monoclinic ordered CuInTe₁.₅S₀.₅ in C2 by optB88-vdW (remark: doubtful: it includes the strain energy of another functional's geometry) => energy of mixing from CuInS2 and CuInTe2 in the I-42d structure 16.36 meV/atom